Simulation summary

Compound, Case, Theory, Remark, Result
gaseous AlMe2(CH2SiMe3), -, PBE0-D3(BJ), -, min. d(Al-C) (central atom–ligand) 1.951 Å; largest Al-C separation between central Al and a ligand C 1.958 Å; IAO atomic charge at the Al centre 1.15 e; net atomic charge of the central aluminum atom by Bader partitioning 2.30 e
gaseous AlMe2(OCH2CF3)⁺, "doublet, rearranged, cation of: dimethyl(2,2,2-trifluoroethoxo)aluminium", ωB97X-D3(BJ), -, minimum interatomic separation between Al and C 1.929 Å; Al–O interatomic distance 1.703 Å
gaseous Al(allyl)Me2⁻, "doublet, anion of: (allyl)dimethylaluminium", ωB97X-D3(BJ), the ion is at best metastable, length of the shortest bond between central Al and ligand C 2.007 Å; largest Al–C separation between centre and ligand 2.307 Å; θ(C–Al–C) 111 deg; smallest C-Al-allyl angle 116 degrees; largest C-Al-allyl angle 133 degrees
gaseous AlMe2(tBu), -, PBE0-D3(BJ), -, min. d(Al-C) (central atom–ligand) 1.959 Å; largest Al-C separation between central Al and a ligand C 1.984 Å; IAO atomic charge at the Al centre 1.14 e; net atomic charge of the central aluminum atom by Bader partitioning 2.28 e